Formula & Space group & Case & Theory & Remark & net magnetization [Bohr magnetons per atom] & experimental value \\
\hline
(100)-oriented Co$_4$Pt$_3$ surface & I4/mmm, no. 139 & 5.3 Å film & r2SCAN & doubtful: the cells may differ in a second way, such as a distortion that only some of them made, so their differences needn't come from the stated change & 1.34 & - \\
CsMnBr3 & P63/mmc & (10-10) surface, 6.5 Å film & PBEsol+SOC & not the ground state & 1.00 & - \\
V$_2$MnBr$_6$ & C2/m, no. 12 & two-dimensional (2D) nanosheet, 2 layers & rVV10 & not the ground state & 1.22 & - \\
(11$\bar{2}$0)-oriented Fe$_2$CoNi surface & R3m, no. 160 & 7.4 Å film & PBEsol & - & 1.93 & - \\
CoNi5 & Cmmm & - & optB88-vdW & - & 0.80 & - \\
(101)-oriented Fe$_2$Ge surface & I4/mmm, no. 139 & 11.3 Å film & r2SCAN & - & 1.77 & - \\
NiAlS2 & I-42d & (110) surface, 3.7 Å film & mBEEF & - & 0.25 & - \\
MnFe3 & P63/mmc & (0001) surface, 3.9 Å film & HSE06 & - & 3.27 & - \\
Eu$_3$Bi$_2$S$_4$F$_4$ & I4/mmm, no. 139 & two-dimensional (2D) nanosheet, 2 layers & rVV10 & - & 1.56 & - \\
Y$_2$O$_3$ & - & slab cut parallel to the (001) plane, about 13 Å thick, with Gd for the outermost Y & HISS & - & 0.70 & - \\
(110)-oriented Ti$_3$In surface & Fm$\bar{3}$m, no. 225 & 4.6 Å film & r2SCAN & doubtful: the cells may differ in a second way, such as a distortion that only some of them made, so their differences needn't come from the stated change & 0.75 & - \\
CsVI$_3$ & P6$_3$/mmc, no. 194 & - & r2SCAN & not the ground state & 0.60 & - \\
DyAgCu$_4$ & I$\bar{4}$m2, no. 119 & - & r2SCAN & - & 0.82 & DyAgCu4 (AuBe5 type, F-43m): saturation moment per atom = 1.47 μB (polycrystal, 4.2 K, extrapolated to infinite field, Faraday magnetization) \\
CeAgSi2 & Cmcm & - & r2SCAN & - & 0.21 & - \\
MnRuRh$_2$Ga$_2$ & Cm, no. 8 & - & HSE12s & - & 0.75 & - \\
MgMoF$_6$ & C2/m, no. 12 & two-dimensional (2D) nanosheet, 2 layers & LDA & - & 0.25 & - \\
Mn$_2$HfWO$_8$ & Cmmm, no. 65 & - & HSEsol & not the ground state & 0.67 & - \\
(100)-oriented FeNi$_4$Al surface & C2/m, no. 12 & 7.6 Å film & HSE06 & - & 1.01 & - \\
PtCu$_2$Ni$_4$ & P$\bar{1}$, no. 2 & - & LDA & - & 0.28 & - \\
FeCuAl & P4/nmm, no. 129 & - & r2SCAN+SOC & - & 0.78 & - \\
(010)-oriented MnCoGe surface & Pnma, no. 62 & 7.4 Å film & PBEsol & - & 1.31 & - \\
HoNiGe$_2$ & Cmcm, no. 63 & - & LDA & - & 0.88 & - \\
(110)-oriented Ti$_3$TaCoAl$_5$ surface & P4mm, no. 99 & 4.0 Å film & HSE06 & - & 0.38 & - \\
ordered PuAs$_{0.25}$P$_{0.75}$ & Pm$\bar{3}$m, no. 221 & - & PBEsol & - & 2.47 & - \\
(100)-oriented Cs$_2$VF$_4$ surface & I4/mmm, no. 139 & 8.5 Å film & HSE06 & not the ground state & 0.43 & - \\
MoIr$_2$Co & I4/mmm, no. 139 & - & r2SCAN+rVV10 & - & 0.46 & - \\
(001)-oriented CoNi surface & C2/m, no. 12 & 3.8 Å film & r2SCAN & - & 1.34 & - \\
MnPt$_3$ & P6$_3$/mmc, no. 194 & - & PBEsol & - & 1.06 & MnPt3 (Cu3Au type, Pm-3m): saturation moment per atom = 1.03 μB (77 K) \\
(110)-oriented Nb$_2$CrRu surface & P4/mmm, no. 123 & 4.4 Å film & r2SCAN+SOC & - & 0.45 & - \\
Mn$_5$Ga$_6$ & Immm, no. 71 & - & HSE12 & - & 1.70 & - \\
Co$_2$Au$_{10}$In$_3$Sn & Cm, no. 8 & - & HSE06 & - & 0.25 & - \\
CoCr$_2$Te$_4$ & - & slab cut parallel to the (001) plane, about 12 Å thick (on the ordered crystal's own axes) & r2SCAN & - & 1.06 & - \\